Computed values

Within PBEsol, Zn5CdS4Te2 (Cm) is found to have a volume per atom of 22.6 Å³ per atom.